When Be on Ga's site next to interstitial Li in beta-Ga2O3 (C2/m) (charge +1, spin 1/2, on the Ga site with 4 O at a mean 1.84 Å, about Cs symmetry, nucleus: Ga with 4 O at 1.82 to 1.89 Å, 4.25 Å from the atom with the most spin, mean of 2 alike) is calculated with DD-PBE0 on HSE06 geometries, the ⁶⁹Ga quadrupolar coupling constant CQ is 20.8 MHz and the spin density integrated over the atom's Voronoi cell is 0.001 electrons. We ran r2SCAN+rVV10 on CF2 on 4H-SiC(000-1) terminated by one H atom per surface C atom (coverage 1.02 per nm², intact) (remark: at best metastable, as a reacted form is lower in r2SCAN+rVV10) and found that its shortest nonbonded distance from C of the adsorbed species to H of the substrate surface is 2.36 Å and its largest Δr(C–F) upon adsorption is 0.002 Å.